Within PET-OMAD-S (machine-learned potential), Zn5Se3Te2 (C2/m) is found to have a cell volume per atom of 20.2 A^3/atom.

ZrAlSe (P4/nmm) was studied in PET-OMat-S (machine-learned potential), where its C44 equals 50.02 GPa and its νH equals 0.303.

Au5In (P-62m) was studied in PET-MAD-S 1.6 (machine-learned potential), where its bulk modulus B0 equals 108 GPa.

Si4S7O (P1) was studied in HSEsol, where its theoretical Eg^dir equals 3.990 eV.